Calculated properties

Compound & Case & Theory & Remark & ¹⁷O quadrupolar coupling constant C_Q [MHz] \\
\hline
amorphous InGaZnO4 (cooled at 270 K/ps) & O atom (bonded to 1 In, 1 Ga and 1 Zn; 2.42 Å from the defect) at interstitial H (charge -1; as a hydroxyl; nearest metals Zn at 2.5 Å, In at 2.5 Å, In at 2.7 Å, Zn at 2.7 Å and Zn at 2.8 Å) & HSE06 on r2SCAN geometries & such values missed their lab check; a learned potential made the glass; the structure isn't a minimum in HSE06; it may ionize in a larger cell; metals trap two of the electrons, and in HSE06 such forms are almost never as stable as charge +1; includes a lasting rearrangement of the glass & 5.18 \\